First-principles data

## PF adsorbate on Ni$_2$Al$_3$(10$\bar{1}$1), Al-terminated
rev-vdW-DF2 results
closest P(ads)–Al(surf) contact: 2.50 Å
d_F–P of the adsorbed species: 1.66 Å